Computed values

We ran HSE06 ΔSCF on r2SCAN geometries on an In atom (neighbours O at 2.06, 2.09, 2.09 and 2.13 Å; nearest metal Zn at 3.20 Å; 2.48 Å from the defect) at an O vacancy (charge +2; the missing O was bonded to 1 In, 1 Ga and 1 Zn; nearest metals Zn at 2.1 Å, Ga at 2.4 Å, In at 2.5 Å, In at 3.0 Å and Zn at 3.0 Å) in non-crystalline In–Ga–Zn oxide with [In]:[Ga]:[Zn] = 4:2:3 (remark: not checked against measurements; a learned potential made the glass; without the cell's charged background, about 0.2 eV higher per unit of positive charge) and found that its ΔBE(In 3d) relative to the In mean in the defect-free film is 0.64 eV.

We ran LAK ΔSCF on r2SCAN geometries on an In atom (neighbours O at 2.03, 2.05, 2.12, 2.23 and 2.43 Å; nearest metal Zn at 3.15 Å; 2.76 Å from the defect) at interstitial H (charge +1; as a hydroxyl; nearest metals Zn at 2.4 Å, Zn at 2.5 Å, In at 2.8 Å, Ga at 3.0 Å and In at 3.1 Å) in non-crystalline In–Ga–Zn oxide with [In]:[Ga]:[Zn] = 2:1:2 (remark: not checked against measurements; a learned potential made the glass; without the cell's charged background, about 0.2 eV higher per unit of positive charge) and found that its ΔBE(In 3d) relative to the In mean in the defect-free film is 0.45 eV.

When an In atom (neighbours O at 2.17, 2.24, 2.27, 2.31 and 2.37 Å; H at 1.76 Å; nearest metal In at 3.33 Å; 1.76 Å from the defect) at an O vacancy holding two H (charge 0; as two H on metals; the missing O was bonded to 2 In and 2 Zn; nearest metals Zn at 1.8 Å, In at 2.2 Å, In at 2.4 Å, Zn at 3.0 Å and Ga at 3.4 Å) in non-crystalline In–Ga–Zn oxide with [In]:[Ga]:[Zn] = 1:1:2 is calculated with r2SCAN ΔSCF (remark: not checked against measurements; a learned potential made the glass), the ΔBE(In 3d) relative to the In mean in the defect-free film is 0.12 eV.

When an In atom (with a share of the trapped electrons; neighbours O at 2.22, 2.33 and 2.38 Å; nearest metal Zn at 3.20 Å; 1.74 Å from the defect) at an O vacancy (charge 0; the missing O was bonded to 2 In and 1 Zn; nearest metals In at 1.7 Å, Zn at 2.0 Å, In at 2.2 Å, In at 3.1 Å and Zn at 3.8 Å) in indium zinc oxide (amorphous, 1 In per 1 Zn) is calculated with r2SCAN ΔSCF (remark: not checked against measurements; a learned potential made the glass), the ΔBE(In 3d) relative to the In mean in the defect-free film is -0.13 eV.

When an In atom (bonded to 3 O at 2.05 to 2.37 Å and 2 P at 2.61 to 2.82 Å; 0.2 Å into the InP from the interface) in a stack of Al2O3 on In-terminated InP(001) is calculated with HSE06 ΔSCF (remark: atoms' shifts narrowly missed their lab check; one small model of the interface), the In 3d binding energy shift relative to the average inside the InP layer is 0.40 eV.

We ran HSE06 ΔSCF on r2SCAN geometries on an In atom (with a share of the trapped electrons; neighbours O at 2.05, 2.07 and 2.29 Å; nearest metal In at 2.87 Å; 1.62 Å from the defect) at an O vacancy (charge 0; the missing O was bonded to 4 In; nearest metals In at 1.6 Å, In at 1.8 Å, In at 2.2 Å, In at 2.5 Å and In at 3.6 Å) in amorphous In2O3 (a-In2O3) (remark: not checked against measurements; a learned potential made the glass) and found that its ΔBE(In 3d) relative to the In mean in the defect-free film is -0.43 eV.

When an In atom (neighbours O at 2.07, 2.23, 2.23, 2.23 and 2.25 Å; H at 1.87 Å; nearest metal Ga at 3.02 Å; 1.87 Å from the defect) at interstitial H (charge -1; as H on metal; nearest metals Ga at 1.9 Å, In at 1.9 Å, Ga at 3.2 Å, Ga at 3.2 Å and Ga at 3.4 Å) in amorphous InGaZnO4 (a-InGaZnO4) is calculated with LAK ΔSCF on r2SCAN geometries (remark: not checked against measurements; a learned potential made the glass; usually not the lowest form at this charge; includes a lasting rearrangement of the glass; without the cell's charged background, about 0.2 eV higher per unit of positive charge), the ΔBE(In 3d) relative to the In mean in the defect-free film is -0.07 eV.

We ran HSE06 ΔSCF on an In atom (bonded to 5 O at 2.06 to 2.25 Å; 4.7 Å into the amorphous In3GaZn2O8 from the interface) in a stack of a-HfO2/a-In3GaZn2O8 stack (remark: atoms' shifts narrowly missed their lab check; one small model of the interface) and found that its ΔBE(In 3d) vs. the amorphous In3GaZn2O8 interior mean is 0.34 eV.